First-principles data

[r²SCAN+rVV10+SOC] Ta5VCr2 (space group I4/mmm), +3% biaxial strain in the (110) plane: N(E) within ~0.2 eV of E_F = 1.191 states/eV per atom
[DFT-r2SCAN] Ti4RuCo4Ni (space group P4/mmm, #123): N(E) within ~0.2 eV of E_F = 0.887 states/eV per atom